Calculated properties

Calculations on InGaTe2 in I222 (+1% uniaxial strain along [100]) with DFT-PBE yield a ΔE vs. the undeformed cell of 0.406 meV atom⁻¹ and an axial stress under uniaxial loading (tensile positive) of 0.486 GPa.